Compound  Space group  System  Functional  Elastic Debye temperature θD [K]
Ag2AlGaS4  I-4, #82  1:1 superlattice  PET-OMAD-S+D3(BJ) (machine-learned potential)  218.8
Pd4TeS  P-6m2, #187  1:1 superlattice  r²SCAN  189.5
NbRuO4  Cmmm  1 + 1 superlattice  MACE-MPA-0 (machine-learned potential)  458.7
Y2MoO2  I4/mmm, #139  -  PBEsol  321.0